DFT results

| Crystal | Case | Theory | Remark | Result |
|---|---|---|---|---|
| HF-mediated Si–N bond cleavage in the SiF3-NHSi(NH2)3 cluster model of SiN_x in water | 3 additional explicit H₂O, etchant at 1 mol L⁻¹, associative reaction path | ωB97M-V/C-PCM//B3LYP-D4 | this method missed its lab check | relative free energy ΔG of the adduct INT3 at 25 °C with the separated reactants as reference -60.0 kJ mol⁻¹; fourth transition-state free energy with respect to infinitely separated reactants (silicon–nitrogen bond cleavage, 25 °C) -54.6 kJ mol⁻¹; Gibbs free energy change from the separated reactants to the product complex at 25 °C -63.0 kJ mol⁻¹ |
| the aqueous cleavage of the Si-O bond of Si(NH2)2(OH)-OSiH3 (a cluster model of silicon oxynitride) by two HF | 3 further explicit waters, etchant at 1 mol/L, its parts already together, associative path | LC-ωPBE-D3(BJ)/SMD//B3LYP-D4 | this method missed its lab check | relative free energy ΔG of the adduct INT3 at 25 °C with the separated reactants as reference -80.6 kJ mol⁻¹; G(TS4) − G(separated reactants) for H transfer at 25 °C -53.2 kJ mol⁻¹; ΔG for forming the fourth intermediate, an adduct, from the isolated reactants at 25 °C -62.1 kJ mol⁻¹; relative Gibbs energy of transition state 5 (Si–O scission, 25 °C, separated reactants = 0) -43.8 kJ mol⁻¹; Gibbs free energy change from the separated reactants to the product complex at 25 °C -102.8 kJ mol⁻¹ |
| the aqueous cleavage of the Si-N bond of SiF3-NHSiH3 (a cluster model of silicon nitride) by F⁻ | 6 further explicit waters, etchant at 1 mol/L, associative path | PBE0-D3(BJ)/SMD//B3LYP-D4 | this method missed its lab check | relative free energy ΔG of the adduct INT3 at 25 °C with the separated reactants as reference -5.4 kJ mol⁻¹; ΔG for forming the fourth intermediate, an adduct, from the isolated reactants at 25 °C -54.8 kJ mol⁻¹; relative Gibbs energy of transition state 5 (Si–N scission, 25 °C, separated reactants = 0) -33.4 kJ mol⁻¹; Gibbs free energy change from the separated reactants to the product complex at 25 °C -50.0 kJ mol⁻¹ |
| reaction of the F⁻ anion with the silicon nitride model compound Si(NH2)3-NH2 to break the Si–N bond under aqueous conditions | 3 additional explicit H₂O, etchant at 1 mol L⁻¹, associative reaction path | PBE0-D3(BJ)/SMD//B3LYP-D4 | this method missed its lab check | relative free energy ΔG of the adduct INT3 at 25 °C with the separated reactants as reference 36.7 kJ mol⁻¹ |
| Si-O bond-breaking step in wet etching of Sn silicate by aqueous HF2⁻ (cluster model SiF3-OSn(OH)3) | 3 additional explicit H₂O, etchant at 1 mol L⁻¹, associative reaction path | r2SCAN-D4/SMD//B3LYP-D4 | this method missed its lab check; includes the metal's uptake of water; the metal may hold too few waters; forms with a further bridge, which can be much lower, were left out | relative free energy ΔG of the adduct INT3 at 25 °C with the separated reactants as reference -81.8 kJ mol⁻¹; ΔG for forming the fourth intermediate, an adduct, from the isolated reactants at 25 °C -80.7 kJ mol⁻¹; relative Gibbs energy of transition state 5 (Si–O scission, 25 °C, separated reactants = 0) -54.6 kJ mol⁻¹; Gibbs free energy change from the separated reactants to the product complex at 25 °C -99.3 kJ mol⁻¹ |
| the aqueous cleavage of the Si-N bond of SiF3-NHSi(OH)3 (a cluster model of silicon nitride) by water (helped by H3PO4) | 3 further explicit waters, etchant at 1 mol/L, associative path | ωB97M-V/C-PCM//B3LYP-D4 | this method missed its lab check | relative free energy ΔG of the adduct INT3 at 25 °C with the separated reactants as reference -24.3 kJ mol⁻¹; ΔG for forming the fourth intermediate, an adduct, from the isolated reactants at 25 °C -19.1 kJ mol⁻¹; free energy of intermediate 5 (adduct) at 25 °C with respect to the separated reactants 30.6 kJ mol⁻¹; relative free energy of TS6 (Si-O scission, 25 °C, isolated reactants = 0) 32.1 kJ mol⁻¹; Gibbs free energy of intermediate 6 (adduct) relative to the separated reactants at 25 °C -10.5 kJ mol⁻¹; Gibbs free energy of TS7 relative to separated reactants (Si–N cleavage, 25 °C) -0.6 kJ mol⁻¹ |
| aqueous cleavage of the Si-O bond of Si(OSi(OH)3)F2-OSi(OH)3 (a cluster model of SiO2) by acid hydrolysis with H3O⁺ | 3 additional explicit H₂O, etchant at 1 mol L⁻¹, associative reaction path | r2SCAN-D4/SMD//B3LYP-D4 | this method missed its lab check; probably too high, as the hydronium must stay beside the bond | relative free energy ΔG of the adduct INT3 at 25 °C with the separated reactants as reference 67.2 kJ mol⁻¹; fourth transition-state free energy with respect to infinitely separated reactants (silicon–oxygen bond cleavage, 25 °C) 70.4 kJ mol⁻¹; Gibbs free energy change from the separated reactants to the product complex at 25 °C 41.8 kJ mol⁻¹ |
| aqueous-phase scission of the titanium–oxygen bond in TiF3-OTi(OH)3 (a molecular model for TiO2) by the HF2⁻ ion | 3 added explicit waters, c(etchant) = 1 mol/L, via initial addition of the new group to the metal | ωB97M-V/SMD//B3LYP-D4 | this method missed its lab check; includes the metal's uptake of water; the metal may hold too few waters; forms with a further bridge, which can be much lower, were left out | Gibbs energy ΔG at 25 °C of the third intermediate referenced to the separated reactants (uncleaved bond, new ligand other than water at the metal centre) -99.3 kJ mol⁻¹ |
| Si-Si bond breaking in SiF2-Si by H2O with NH3 assistance, edge site, ten-atom Si cage with H termination, (100)-face cluster model, aqueous | 3 additional explicit H₂O, etchant at 1 mol L⁻¹, associative reaction path | LC-ωPBE-D3(BJ)/SMD//B3LYP-D4 | this method missed its lab check | relative free energy ΔG of the bond-cleaved intermediate Int3 bearing a new group on the centre at 25 °C (separated reactants taken as zero) 13.7 kJ mol⁻¹; G(TS4) − G(separated reactants) for H transfer at 25 °C 15.3 kJ mol⁻¹; Gibbs free energy change from the separated reactants to the product complex at 25 °C -85.7 kJ mol⁻¹ |